PBEsol gives LaScSi (I4/mmm) a crystallographic density D$_{x}$ of 4.82 g/cm^3, an energy above the convex hull of competing phases of 27 meV per atom and a total DOS at the Fermi energy of 1.30 per eV per atom.
r2SCAN predicts that LiIn$_{5}$S$_{8}$ (F-43m) has a crystallographic density D$_{x}$ of 4.40 g/cm^3, an energy above the convex hull of competing phases of -11 meV per atom and an E$_{coh}$ of 3.54 eV atom⁻¹.
r2SCAN gives Zr3Ge (I-4) a crystallographic density D$_{x}$ of 6.79 g/cm^3, an energy above the convex hull of competing phases of 25 meV per atom, an E$_{coh}$ of 5.82 eV atom⁻¹ and a total DOS at the Fermi energy of 1.07 per eV per atom.
r2SCAN+rVV10 gives K$_{2}$ZnSiTe$_{4}$ (I-42m) a crystallographic density D$_{x}$ of 4.54 g/cm^3, an energy above the convex hull of competing phases of -14 meV per atom and an E$_{coh}$ of 3.02 eV atom⁻¹.
HSE06+D3 predicts that HgZrS$_{2}$ (C2/m) has a crystallographic density D$_{x}$ of 6.18 g/cm^3 and an energy above the convex hull of competing phases of 54 meV per atom.
r2SCAN predicts that Cu$_{16}$Al$_{32}$F (Fmmm) (spin-restricted) has a crystallographic density D$_{x}$ of 4.48 g/cm^3, an E$_{coh}$ of 3.86 eV atom⁻¹ and a total DOS at the Fermi energy of 0.286 per eV per atom.
r2SCAN gives Tl2SnO3 (Pnma) a crystallographic density D$_{x}$ of 7.27 g/cm^3, an energy above the convex hull of competing phases of 73 meV per atom and an E$_{coh}$ of 3.88 eV atom⁻¹.
r2SCAN+rVV10 gives PtIn$_{16}$Ga$_{15}$Sb$_{32}$ (I-4m2) a crystallographic density D$_{x}$ of 5.77 g/cm^3, an energy above the convex hull of competing phases of 48 meV per atom, an E$_{coh}$ of 3.04 eV atom⁻¹ and a total DOS at the Fermi energy of 0.14 per eV per atom.
r2SCAN predicts that Sc3Rh2Ga9 (Immm) has a crystallographic density D$_{x}$ of 7.02 g/cm^3, an energy above the convex hull of competing phases of 20 meV per atom, an E$_{coh}$ of 4.13 eV atom⁻¹ and a total DOS at the Fermi energy of 0.31 per eV per atom.
r2SCAN+rVV10 gives Ga4As3Se (I-42m) a crystallographic density D$_{x}$ of 5.13 g/cm^3, an energy above the convex hull of competing phases of 157 meV per atom, an E$_{coh}$ of 3.34 eV atom⁻¹ and a total DOS at the Fermi energy of 0.33 per eV per atom.
r2SCAN predicts that Fe5Ga7Nd (Imm2, No. 44) has a crystallographic density D$_{x}$ of 7.79 g/cm^3, an energy above the convex hull of competing phases of 25 meV per atom and a total DOS at the Fermi energy of 0.45 per eV per atom.
r2SCAN gives Co12Al36Cl (Cm) (no spin) a crystallographic density D$_{x}$ of 4.10 g/cm^3, an E$_{coh}$ of 4.15 eV atom⁻¹ and a total DOS at the Fermi energy of 0.229 per eV per atom.